tetragonal Ti2Rh9Pd in P4/mmm; DFT (r2SCAN); absolute value of the nuclear quadrupole coupling constant of palladium: 40.3 MHz; highest NQR transition frequency for Pd: 12.1 MHz
cubic ErTl in Pm-3m; DFT (r2SCAN); imaginary part of the interband dielectric function at 3 eV: 9.9; imaginary part of the interband dielectric function at 5 eV: 6.1
tetragonal PbHg2S2I2 in P4/mbm; r²SCAN+rVV10; NN Hg–S separation: 2.39 Å; NN Pb–S separation: 3.00 Å; NN Hg–I separation: 3.31 Å; NN Pb–I separation: 3.36 Å
NiCu5Zn2 in P4/mmm; DFT (r2SCAN); ⟨V_Bader⟩(Ni): 12.0 Å^3; ⟨V_Bader⟩(Cu): 11.8 Å^3; ⟨V_Bader⟩(Zn): 11.4 Å^3